Within r2SCAN+rVV10, the PtS2 monolayer supported on a polar α-In2Se3-like Ga2S3 monolayer (1×1 on 1×1 cells, the polar layer strained to fit, the polar layer's dipole towards PtS2, which lies on its fourfold side) (remark: not checked against measurements) is found to have a conduction band offset ΔEc (PtS2 minus polar layer) of -1.127 eV and an ECB of PtS2 on the vacuum scale (zero in the vacuum beneath the polar layer) of -6.061 eV.
1L-MoS2 on polar 1L α-In2Se3 (√7×√7 on 2×2 cells, rotated by 19°, the polar layer strained to fit, the polar layer's dipole towards MoS2, which lies on its fourfold side) was studied in HSE06 on r2SCAN+rVV10 geometries (remark: not checked against measurements), where its conduction band offset ΔEc (MoS2 minus polar layer) equals 0.183 eV and its ECB of MoS2 on the vacuum scale (zero in the vacuum beneath the polar layer) equals -5.517 eV.
a stack of pseudomorphic GaP on Si(001) (interface 2) was studied in r²SCAN (remark: not checked against measurements), where its conduction band offset (CBM of GaP less that of Si) equals 0.36 eV.
monolayer SnSe2 on a polar monolayer of CuInP2Se6 (√3×√3 on 1×1 cells, rotated by 30°, the polar layer strained to fit, the polar layer's dipole away from SnSe2, which lies on its side without the Cu) was studied in r2SCAN+rVV10 (remark: not checked against measurements), where its conduction band offset ΔEc (SnSe2 minus polar layer) equals -0.068 eV and its ECB of SnSe2 on the vacuum scale (zero in the vacuum beneath the polar layer) equals -4.755 eV.
Within optB86b-vdW, the SnS2 monolayer supported on a polar α-In2Se3-like Ga2Se3 monolayer (1×1 on 1×1 cells, the polar layer strained to fit, the polar layer's dipole towards SnS2, which lies on its fourfold side) (remark: not checked against measurements; rough, as the gap is nearly or fully closed) is found to have a conduction band offset ΔEc (SnS2 minus polar layer) of -0.988 eV and an ECB of SnS2 on the vacuum scale (zero in the vacuum beneath the polar layer) of -5.856 eV.
a stack of pseudomorphic Ge on Si(001) (interface 2) was studied in HSE06 (remark: not checked against measurements), where its conduction band offset (CBM of Si less that of Ge) equals -0.28 eV.
Within HSE06, a stack of pseudomorphic AlAs on GaAs(001) (interface 1) (remark: not checked against measurements) is found to have a conduction band offset (CBM of AlAs less that of GaAs) of 0.22 eV.
Within TASK, pseudomorphic In0.5Ga0.5P/GaAs(001) heterostructure (interface 1) (remark: the alloy is an ordered stand-in; not checked against measurements) is found to have a conduction band offset (CBM of In0.5Ga0.5P less that of GaAs) of 0.23 eV.